| formula | system | method | net spin on all the C atoms [electrons] | net spin on all the O atoms [electrons] |
|---|---|---|---|---|
| diamond (carbon) | substitutional O impurity paired with a substitutional O impurity, spin-1/2 center with charge +1, near-Cs symmetry | r²SCAN on HSE06 geometries | 0.90 | 0.10 |